Au4Cu [R-3m]
functional: RPBE
heat of formation: 0.00 eV per atom

Sr3Ti2HfO9 [P4/mmm], ε_biax = +2.25% in the (001) plane
functional: DFT-PBE
a: 4.116 Å
unit-cell parameter c: 11.85 Å
theoretical density: 5.636 g cm⁻³
mean NN distance: 2.159 Å
shortest bond length from O to its first coordination sphere: 1.912 Å
distance from O to its farthest first-shell neighbor: 2.078 Å

HfZr3Au6In6 [I-42m], ε_biax = -0.8% in the (001) plane
functional: DFT-PBE
near-Fermi-level density of states (DOS, window half-width ≈ 0.4 eV): 0.645 states/eV per atom
mean in-plane stress σ∥ (positive = tensile): -1.185 GPa

ZnTlInO4 [R3m]
functional: rVV10+U
volume: 14.1 Å^3/atom